At the r²SCAN on HSE06 geometries level, the (C(O)–N(O)) defect complex in corundum (Al2O3) (charge 0, spin 1/2, about C1 symmetry, nucleus: Al with 5 O at 1.84 to 2.01 Å and 1 N at 1.92 Å, 2.81 Å from the atom with the most spin) (remark: the isotropic part lacks core polarization) shows a ²⁷Al isotropic hyperfine coupling constant of 64.7 MHz and a ²⁷Al anisotropic hyperfine constant b (A∥ = a + 2b) of 3.87 MHz.

According to DD-PBE0 on HSE06 geometries, an As(N) center in wurtzite AlN [P63mc] (charge +1, spin 1/2, about C3v symmetry, nucleus: Al with 4 N at 1.86 to 1.93 Å, 4.77 Å from the atom with the most spin, mean of 3 alike) (remark: the isotropic part lacks core polarization) has a ²⁷Al isotropic hyperfine coupling constant of 5.37 MHz and a ²⁷Al anisotropic hyperfine constant b (A∥ = a + 2b) of 1.46 MHz.